* (101) surface of α-cristobalite SiO<sub>2</sub> with 4.9 Q³ silanols/nm², band of the bend of CH bonded to two C and Zr (mixed with the C-C stretch of CH bonded to two C and Zr; the highest in wavenumber of 6 such; 2 modes per cell) at the reacting site after the step O-SiMe3* + ZrCp(NMe2)3 → O-Zr(C5H5)(NMe2)2* + SiMe3(NMe2) (earlier: SiMe3(NMe2) binds at O-H and loses NMe2 as HNMe2), computational cell 1.6 nm² in area: r²SCAN+rVV10 (remark: such values missed their lab check in r2SCAN+rVV10; the product may have lower forms) intensity-weighted harmonic frequency ΣI_iω_i/ΣI_i 1468 cm⁻¹, harmonic frequency with H replaced by D 1353 cm⁻¹